First-principles data

With r²SCAN+rVV10, we obtain for a surface Ru atom (bonded to 6 Al and 4 Ru, and to Cl of the adsorbate; 0.1 Å above the adsorbate-free surface's top heavy atom; one of 3 alike) beside reacted GeCl4 (split into ClGe (on Ru) and 3 × Cl (on Al and Ru)) on bare RuAl (110) substrate (coverage 1.00 per nm²) (remark: other products may be lower) a smallest bonded Ru–Al distance of 2.51 Å, a longest Ru–Al bond length of 2.68 Å, a d_min(Ru–Ru) of 2.91 Å, a d_max(Ru–Ru) of 3.02 Å and a bond length between surface Ru and adsorbate Cl of 2.45 Å.